Calculated properties

Within r²SCAN+D4, Li5BiI4 (P21/m) is found to have a density of 3.92 g/cm³ and an energy above competing phases of 74 meV/atom.

Within DFT-r2SCAN, LiSc2AlSn2 (Immm, no. 71) is found to have a density of 4.74 g/cm³, a cohesive energy of 3.83 eV/atom and a states at Fermi level of 0.36 per eV per atom.

YCu2BS4 (I-42m) was studied in DFT-r2SCAN, where its density equals 4.49 g/cm³ and its cohesive energy equals 4.71 eV/atom.

EuRhPd (Imma, no. 74) was studied in DFT-r2SCAN, where its density equals 10.64 g/cm³, its energy above competing phases equals 26 meV/atom, its cohesive energy equals 4.51 eV/atom and its states at Fermi level equals 1.24 per eV per atom.

KAu3S2 (R-3m, no. 166) was studied in r²SCAN+rVV10, where its density equals 6.51 g/cm³, its energy above competing phases equals 80 meV/atom and its cohesive energy equals 3.47 eV/atom.

MnFeO2(OH)2 (Fdd2, no. 43) was studied in PBE+U, where its density equals 4.22 g/cm³.

Li2MnF4 (P2_1/c, no. 14) was studied in r²SCAN+U, where its density equals 3.17 g/cm³ and its energy above competing phases equals 34 meV/atom.

Li4TiS4 (C2) was studied in r²SCAN+rVV10, where its density equals 1.96 g/cm³, its energy above competing phases equals 81 meV/atom and its cohesive energy equals 4.10 eV/atom.

In the lab, MgWO4 (P2/c) shows a density of 6.89 g/cm³. Within DFT-PBE, magnesium wolframate (MgWO4) (Imm2, no. 44) is found to have a density of 2.46 g/cm³, an energy above competing phases of 38 meV/atom and a cohesive energy of 6.14 eV/atom.

Within DFT-PBE, ordered Hg0.5Cd0.5Se (I-42d, no. 122) is found to have a density of 6.47 g/cm³, an energy above competing phases of 4 meV/atom, a cohesive energy of 1.96 eV/atom and a states at Fermi level of 0.00 per eV per atom.

Ca4Cu7P5 (R3m, no. 160) was studied in DFT-r2SCAN, where its density equals 4.70 g/cm³, its energy above competing phases equals 24 meV/atom, its cohesive energy equals 4.04 eV/atom and its states at Fermi level equals 0.20 per eV per atom.

Within r²SCAN+rVV10, CsOsTeO6 (P4_122, no. 91) is found to have a density of 6.89 g/cm³ and a cohesive energy of 4.60 eV/atom.